Calculated properties

When the (010) facet of orthorhombic ordered Sc₀.₅Al₀.₅N (Pmmn, No. 59) (film 10.9 angstroms in thickness) is calculated with r2SCAN, the IP is 4.13 eV.
When the (001) facet of tetragonal Li₄NF (I4₁/a, No. 88) (film 9.8 angstroms in thickness) is calculated with HSE06, the IP is 2.98 eV.
We ran PBE on the (101̄0) facet of trigonal Sn₂CdTe₃ (P3̄m1, No. 164) (film 15.5 angstroms in thickness) and found that its IP is 4.60 eV.
We ran PW91 on the (11-20) surface of BaCuP (P63/mmc) (8.5 Å film) and found that its IP is 2.56 eV.
We ran PBE on the (001) facet of monoclinic NbYO₄ (P2/c, No. 13) (film 5.3 angstroms in thickness) and found that its IP is 7.06 eV.
We ran PBEsol on the (100) facet of orthorhombic TiSiO₄ (Cmmm, No. 65) (film 12.6 angstroms in thickness) and found that its IP is 7.56 eV.
We ran LDA on the (010) facet of orthorhombic ZnHgCdTe₃ (Imm2, No. 44) (film 4.5 angstroms in thickness) and found that its IP is 5.37 eV.
When the (001) facet of rocksalt SnTe (Fm3̄m, No. 225) (film 15.7 angstroms in thickness) is calculated with HSE06 (remark: doubtful: the k-points may have missed a band edge, or a crossing of bands), the IP is 4.26 eV.
When the (001) facet of cubic AlN (Fm3̄m, No. 225) (film 22.2 angstroms in thickness) is calculated with PBE+D4, the IP is 4.77 eV. Experimentally, AlN (P63mc) has an ionisation energy of 9.5 eV (air-exposed epitaxial film, unchanged after sputter and anneal, synchrotron ARUPS).
We ran PBE on the (110) surface of NaI (Fm-3m) (11.3 Å film) and found that its IP is 5.52 eV. Measurements on NaI (Fm-3m) find an ionisation energy of 7.26 eV (photoelectric threshold).
We ran HSEsol on the (010) surface of In2GaAsP2 (Cc) (12.3 Å film) and found that its IP is 5.59 eV.
When the (110) facet of chalcopyrite In₀.₅Ga₀.₅P (I4̄2d, No. 122) (film 8.0 angstroms in thickness) is calculated with PBE, the IP is 5.28 eV.
We ran r2SCAN+D4 on the (100) surface of Cd2ZnS2Se (I-4m2) (4.1 Å film) and found that its IP is 5.90 eV.
When the (010) facet of orthorhombic In₃PAsSb (Imm2, No. 44) (film 6.5 angstroms in thickness) is calculated with r2SCAN, the IP is 4.86 eV.
We ran PBE on the (001) facet of B1 ScN (film 4.5 angstroms in thickness) and found that its IP is 3.34 eV.
We ran PBEsol on the (112̄0) facet of trigonal AlGa₂N₃ (P3m1, No. 156) (film 4.7 angstroms in thickness) and found that its IP is 5.49 eV.